compound & space group & functional & remark & longitudinal speed of sound in a polycrystal [km/s] & transverse speed of sound in a polycrystal [km/s] & elastic Debye temperature [K] \\
\hline
Sr3ZnO & Pm-3m & SevenNet-0 (machine-learned potential) & - & 4.020 & 2.156 & 236.8 \\
Zr4V4SnGe3 & I4mm & r2SCAN meta-GGA & - & 5.827 & 3.132 & 400.7 \\
Cs4Na4PoTe3 & I4mm & DFT (PBEsol) & - & 2.475 & 1.336 & 130.1 \\
ScPdAgZn & F-43m & MACE-MPA-0 (machine-learned potential) & - & 3.760 & 1.394 & 182.6 \\
BaSrNi2O6 & Fm-3m & DFT (PBEsol) & doubtful & 6.096 & 3.136 & 467.0 \\
InCdF3 & Pm-3m & PET-MAD-S 1.6 (machine-learned potential) & - & 4.182 & 1.874 & 244.6 \\
Cs2AgPBr6 & Fm-3m & SevenNet-l3i5 (machine-learned potential) & - & 2.878 & 1.453 & 151.2 \\
La2Co4B2SiGe & Amm2 & DFT (PBEsol) & - & 5.553 & 3.206 & 433.9 \\
NbTa2Mo3 & Amm2 & DFT (PBEsol) & - & 5.304 & 2.615 & 344.4 \\
Al3PAsSb & C222 & DFT (PBEsol) & - & 5.740 & 3.206 & 368.9 \\
Mg4Pd6SbAs & C2/m & DFT (PBEsol) & - & 4.498 & 2.057 & 274.7 \\
VRuP & F-43m & DFT (PBEsol) & - & 6.643 & 3.081 & 423.7 \\
Ni3Pd3In2Sn4 & Imm2 & DFT (PBEsol) & - & 4.525 & 2.266 & 286.1 \\
In3Al2P4N & Imm2 & DFT (PBEsol) & - & 5.652 & 3.016 & 364.9 \\
ZrTiAu & Imma & DFT (PBEsol) & - & 4.677 & 2.397 & 303.2 \\
HfCu3 & Pm-3m & SevenNet-0 (machine-learned potential) & - & 3.482 & 1.477 & 203.2 \\
La2Rh4NiPdB2 & I4/mmm & HSE12 & - & 5.158 & 2.553 & 345.3 \\
Ba2MgCd3Sb4 & C222 & DFT (PBEsol) & - & 3.094 & 1.571 & 169.5 \\
TaNbMo8 & P-1 & DFT (PBEsol) & - & 6.212 & 3.307 & 439.1 \\
LiTlC & F-43m & DFT (PBEsol) & - & 4.229 & 2.538 & 346.9 \\
Hf3V2In & Cmmm & DFT (PBEsol) & - & 3.818 & 1.751 & 221.7 \\
Y2VPO8 & I-4m2 & r2SCAN meta-GGA & - & 7.186 & 3.662 & 523.9 \\
TiCrMo & Imma & HSE06 hybrid DFT & - & 6.609 & 3.223 & 439.3 \\
TaNiCoCu3 & R3m & DFT (PBEsol) & - & 5.310 & 2.620 & 383.2 \\